Q: What does HSE06 ΔSCF on r2SCAN geometries give for an In atom (neighbours O at 2.04, 2.11 and 2.12 Å; H at 1.71 Å; nearest metal In at 3.23 Å; 1.71 Å from the defect) at an O vacancy holding one H (charge -1; as H on metal; the missing O was bonded to 3 In and 1 Zn; nearest metals Zn at 1.6 Å, In at 1.9 Å, In at 2.4 Å, In at 2.4 Å and Ga at 3.5 Å) in InGaZnO4 with an amorphous structure (remark: not checked against measurements; a learned potential made the glass; metals trap two of the electrons, and in HSE06 such forms are almost never as stable as charge +1; without the cell's charged background, about 0.2 eV higher per unit of positive charge)?
A: The core-level In 3d binding-energy shift (relative to its element's mean in the defect-free film) is 0.12 eV.

Q: What does r2SCAN ΔSCF give for an In atom (neighbours O at 2.09, 2.13, 2.14, 2.16, 2.28 and 2.60 Å; nearest metal In at 3.23 Å) in In2O3 with an amorphous structure (quenched, defect-free, sample ID 4) (remark: not checked against measurements; a learned potential made the glass)?
A: The core-level In 3d binding-energy shift (relative to its element's mean in the defect-free film) is 0.13 eV.